Sr2SiTe2Se2 (P21/m)
functional: a learned potential, harmonic, on a structure that the potential relaxed and DFT didn't
frequency of the softest zone-centre optic mode with a machine-learning interatomic potential (negative when imaginary): 25 cm⁻¹
ML-potential frequency of the top Gamma-point phonon excluding the LO shift: 419 cm⁻¹
minimum phonon frequency over cell-doubling q-points with a machine-learned interatomic potential (negative values denote imaginary frequencies): 21 cm⁻¹
most negative phonon frequency (MLIP, 0 if no imaginary modes): 0 cm⁻¹
maximum phonon frequency (machine-learning potential): 428 cm⁻¹
average vibrational frequency calculated with a machine-learned force field: 144 cm⁻¹

Ta2BeSi(100) surface (P21/m)
functional: the study of adsorption in HSE06+D4 (starting from r2SCAN's structures)
hydrogen adsorption energy E_ads at the HSE06-D4 level: -1.01 eV